We ran AM05 on FePtNi2 [Pmmm] (-1.2% (001) biaxial strain) and found that its electronic density of states near the Fermi level (within about 0.2 eV) is 1.010 states/eV per atom, its mean Fermi velocity ⟨v_F⟩ is 2.792 10⁵ m/s, its spin polarisation near the Fermi level is -48.25 % and its maximum atom-resolved spin moment is 2.783 Bohr magnetons.
When WVS2Te2 [P3m1] is calculated with DFT-LDA, the electronic density of states near the Fermi level (within about 0.2 eV) is 0.444 states/eV per atom, the spin polarisation near the Fermi level is -31.66 % and the maximum atom-resolved spin moment is 0.496 Bohr magnetons.
When Ga3PAsSb [P3m1] is calculated with GGA-PBE, the electronic density of states near the Fermi level (within about 0.2 eV) is 0.021 states/eV per atom.
When SrPbO3 [P3m1] is calculated with SCAN (remark: doubtful), the electronic density of states near the Fermi level (within about 0.2 eV) is 0.051 states/eV per atom.